Simulation summary

Task: estimate the r2SCAN+SOC result for a Hf substitutional on Sc (Hf<sub>Sc</sub>) (14-fold site) in Ru<sub>4</sub>VSc<sub>3</sub> [No. 123] (on 1 of 12 sublattice sites) (remark: doubtful: it includes the strain energy of another functional's geometry).
Answer: substitution energy -0.59 eV

Task: estimate the AM05 result for Ta substituting for Sr (site 1 of 2) in Sr3SbO6 [R-3] (1 in 12) (remark: doubtful: it includes the strain energy of another functional's geometry).
Answer: substitution energy -7.17 eV

Q: What does DFT (PBEsol) give for an Ag substitutional on Pd (AgPd) in CuPdCa<sub>2</sub>P<sub>2</sub> [No. 187] (on 1 of 4 sublattice sites)?
A: The substitution energy is 0.90 eV.

Q: What does r2SCAN meta-GGA give for a Sr substitutional on Ba (SrBa) (site 2 of 2) in NiBa<sub>4</sub>SbO<sub>8</sub> [No. 10] (on 1 of 8 sublattice sites)?
A: The substitution energy is -0.11 eV.